Calculations on amorphous tantalum titanium bismuth oxide (Ta0.5Ti0.38Bi0.12O2.19) with r²SCAN with HSE06's shift (remark: a learned potential made the glass) yield a calculated Tauc bandgap Eg of 4.15 eV and a n at 633 nm of 2.255.